Calculated properties

We ran BEEF-vdW on CaMg$_6$Pr [P$\bar{6}$m2] and found that its N(E) within ~0.2 eV of E$_F$ is 1.360 states/eV per atom, its near-E$_F$ spin polarization is 42.08 % and its maximum spin magnetic moment on a single atom is 2.242 μ_B.
We ran SevenNet-l3i5 (machine-learned potential) on Hf2Co2Zn [Immm] (remark: without LO-TO splitting) and found that its top zone-centre optical mode is 262 cm^-1.